{"formula": "H|Ge2|Cl at +1.2% strain with 6×10¹² holes per cm²", "xc": "Quantum ESPRESSO (PBE, charged gate)", "electric-field-induced change in E_g [meV]": -53}